1. Ag-Au-In compound Ag$_{3}$Au$_{3}$In$_{2}$ (C2): DFT-r2SCAN ΔE$_{mix}$ vs. I4/mmm Ag$_{3}$In and I4/mmm Au$_{3}$In -41.47 meV/atom